DFT results

| Crystal | Symmetry | Functional | abs(CQ) for S [MHz] | max. NQR freq. (S) [MHz] | Principal EFG component Vzz at the Cl site [×10²¹ V/m²] | Electric field gradient asymmetry η at the chlorine nucleus | abs(CQ) for Cl [MHz] | max. NQR freq. (Cl) [MHz] |
|---|---|---|---|---|---|---|---|---|
| C13H9ClOS | No. 4 | r2SCAN+rVV10 | 26.0 | 13.2 | 34.3 | 0.13 | 67.7 | 33.9 |